{"compound": "DyFrTe4", "space_group": "P4/nbm", "method": "r2SCAN+rVV10", "energy of formation [eV/atom]": -1.1}